Calculated properties

Calculations on the reaction MoO2(acac)2 → MoO(acac)2* + O* (MoO2(acac)2 = bis(acetylacetonato)dioxomolybdenum) at a full inhibitor layer of bis(dimethylamino)dimethylsilane (bound by SiMe2(NMe2)2 → SiC6H17N2* + ½ H2; 2.0 per nm²) on clean (110) facet of Mo (1.54 nm² periodic slab model) with rev-vdW-DF2//r2SCAN+rVV10 (remark: not checked against measurements; the inhibitors move aside, over an unknown barrier) yield a reaction energy from the separated reactants to the adsorbed products of -0.63 eV.
With r2SCAN on r2SCAN+rVV10 geometries, we obtain for the reaction B-N + H2 → B-H + H-N of one molecule with one B-N bond in amorphous SiBCN with 8 at.% H (Si28B24N54C8H10 model) (single site picked for low TS energy, d(B–N) = 1.55 Å, attacked B coordination 3 N, leaving N coordination 2 B + 1 Si, angles to the bond at that N = 105°, 118°) (remark: the same calculation in r2SCAN+rVV10 missed its lab check on reaction energies; the glass is a bond-switching model; this glass's gap and easiest reactions may be those of defects) a net reaction energy E_rxn (reference: molecule in vacuum and empty glass matrix, negative values favorable) of -1.11 eV.
With RPBE//r2SCAN+rVV10, we obtain for the etch step HBr(g) → Br (on 3 In) + H (on 1 O) (HBr splitting its H-Br bond, starting over In and O) on clean bixbyite In2O3(111) (in-plane supercell area: 1.78 nm2) (remark: not checked against measurements) an energy of the product relative to the separated reactants of -2.07 eV.
With optB88-vdW//r2SCAN+rVV10, we obtain for the reaction Mo(NtBu)2(NMe2)2 → Mo(NtBu)2(NMe2)* + NMe2* (Mo(NtBu)2(NMe2)2 = bis(tert-butylimido)bis(dimethylamido)molybdenum) at a full inhibitor layer of butanethiol (bound by BuSH → C4H9* + S* + ½ H2; 2.7 per nm²) on clean (110) facet of W (1.48 nm² periodic slab model) (remark: not checked against measurements; the inhibitors move aside, over an unknown barrier) a reaction energy from the separated reactants to the adsorbed products of -0.33 eV.
With PBE0-D3(BJ) on r2SCAN+rVV10 geometries, we obtain for the reaction Si-H + NH3 → Si-NH2 + H2 of one molecule with one Si-H bond in a-SiCN:H (39 at.% H, Si36N22C28H54) (scissile bond 1.49 Å, one site picked for a low-lying TS, Si reaction center bound to 1 H, 1 N and 2 C, departing H bound to 1 Si) (remark: the same calculation in r2SCAN+rVV10 missed its lab check on reaction energies; the glass is a bond-switching model) a final-state energy relative to the free reactant molecule and pristine glass (by-product in the gas phase, negative if exoergic) of -0.57 eV.
With rev-vdW-DF2, we obtain for the detachment of (CH3)3CNH from the Mo center of Mo((CH3)3CNH)(NH3)* yielding Mo(NH3)* and (CH3)3CNH* on the Mo/N termination of β-Mo2N(001) (remark: this method puts whole depositions too far uphill) a reaction energy with each species adsorbed separately of 0.25 eV.
With RPBE//rev-vdW-DF2, we obtain for SiCl2I(ads) → SiClI(ads) + Cl(ads) on Ni-terminated δ-Ni2Si(100) (axes b < a < c) (remark: not checked against measurements; a bond is so stretched that an adsorbate may be little more than its pieces; an adsorbate has partly split) a reaction energy with each species adsorbed separately of -0.26 eV.
With optB88-vdW//rev-vdW-DF2, we obtain for the dissociation of adsorbed CH3CNCH3 into adsorbed CH3NCCH2 and H on the Al/Ni-terminated NiAl(110) surface (remark: not checked against measurements) a reaction energy with each species adsorbed separately of 0.25 eV.
With rev-vdW-DF2, we obtain for the reaction NbCl3* → NbCl2* + Cl* on Si-terminated NbSi2(10-12) (remark: this method puts whole depositions too far uphill; the surface itself rearranges) a reaction energy with each species adsorbed separately of -0.12 eV.
With r2SCAN+rVV10//rev-vdW-DF2, we obtain for the reaction SiClN(C(CH3)(NCH(CH3)2))(CH(CH3)2)* → SiN(C(CH3)(NCH(CH3)2))(CH(CH3)2)* + Cl* on Co/Si-terminated CoSi(100) (remark: not checked against measurements; the slab's lower magnetic state isn't used) a reaction energy with each species adsorbed separately of 0.12 eV.
Calculations on the reaction Ta(NMe2)5 → C10H29N5Ta* + H* (by C-H scission, with the H going to the surface's N; Ta(NMe2)5 = pentakis(dimethylamido)tantalum) on bare TiN(100) (1.16 nm² cell) with optB88-vdW//r2SCAN+rVV10 (remark: not checked against measurements) yield a reaction energy from the separated reactants to the adsorbed products of -1.01 eV.
With ωB97M-V//r2SCAN+rVV10, we obtain for the reaction O-H* + BuCHCH2 → O-(BuCHCH2·H)* (BuCHCH2 = 1-hexene) on amorphous Al2O3 surface with an OH density of 7.2 nm⁻² (1.11 nm² periodic slab model) (remark: not checked against measurements; one patch of a glass that a learned potential made; the slab has a lower form) a reaction energy from the separated reactants to the adsorbed products of -1.02 eV.